First-principles data

## intermetallic Ca₂Mg₂Zn (No. 139), wavelength: 250, thickness: 10
PBEsol results
minimum plasma energy over polarizations: 5.02 eV
principal plasma energy ratio ħω_p,mid/ħω_p,max: 1
reflectivity at 250 nm: 56 %
Q_LSP (−ε′/ε″) at 250 nm: 1.22
L*: 91
a* (redness/greenness): 0.00

## intermetallic MgAgZn (No. 74), wavelength: 350, thickness: 10
PBEsol results
minimum plasma energy over polarizations: 5.91 eV
principal plasma energy ratio ħω_p,mid/ħω_p,max: 0.94
reflectivity at 350 nm: 74 %
Q_LSP (−ε′/ε″) at 350 nm: 1.64
L*: 87
a* (redness/greenness): 3